## Pt₄Pd₅Mn₄ in I4/m
r2SCAN results
V/N: 14.9 Å^3/atom

## Nb6VSn in Pm-3
r2SCAN results
V/N: 17.9 Å^3/atom

## Tl3SmSc2Te6 in C2/m
r²SCAN+rVV10 results
V/N: 32.4 Å^3/atom

## K2Y2USe6 in C2/m
r²SCAN+rVV10 results
V/N: 31.2 Å^3/atom

## ReSc₃Y₃Te₂ in P6̄2m
r2SCAN results
V/N: 24.9 Å^3/atom

## Mg8Bi in I4/mmm
r2SCAN results
V/N: 23.4 Å^3/atom

## AgTl₄F₁₂ in I4/mmm
r2SCAN results
V/N: 18.1 Å^3/atom

## AlLaBaSe₄ in P2₁/m
r²SCAN+rVV10 results
V/N: 28.8 Å^3/atom

## SnSr₂GeN in P2₁/m
r²SCAN+rVV10 results
V/N: 25.1 Å^3/atom

## Nb₃Y₂Ge₄ in P2₁/c
r2SCAN results
V/N: 18.9 Å^3/atom

## Pd₉TiSb₂ in P4/mmm
r2SCAN results
V/N: 15.8 Å^3/atom

## CdRbF₃ in R3̄c
r2SCAN results
V/N: 17.1 Å^3/atom

## MgIn9Bi2 in P4/mmm
r2SCAN results
V/N: 27.1 Å^3/atom

## SnSc₂C in R3̄m
r2SCAN results
V/N: 18.3 Å^3/atom

## Ti₄ScTe₈ in R3̄m
r²SCAN+rVV10 results
V/N: 27.3 Å^3/atom

## Zn₁₀Ni₂Sc in Cmcm
r2SCAN results
V/N: 14.0 Å^3/atom